Computed values

Formula, Space group, System, Functional, Result
Sr2AgSn5, "I4mm, no. 107", -, r²SCAN, density of states within about 0.4 eV of the Fermi level 0.383 states/eV per atom
RuCoNiAl3, "P4mm, no. 99", "Sn incorporated on the Al sublattice (SnAl) (next to 6 Al, 4 Co and 4 Ni), 1/12 substitution", HSE, density of states within about 0.4 eV of the Fermi level 0.268 states/eV per atom; spin polarisation near the Fermi level 3.22 %; net spin moment of the cell 3.663 μB; largest spin moment on one atom 1.275 μB
ordered SrMg0.5Zn0.5, "P4/mmm, no. 123", "Li incorporated on the Zn sublattice (LiZn), x_Li = 10%", r2SCAN+D3(BJ), density of states within about 0.4 eV of the Fermi level 0.765 states/eV per atom
MgLaAg, "P-62m, no. 189", "Pd incorporated on the Ag sublattice (PdAg) (6-fold site), 1/9 substitution", GGA-PBEsol, density of states within about 0.4 eV of the Fermi level 0.966 states/eV per atom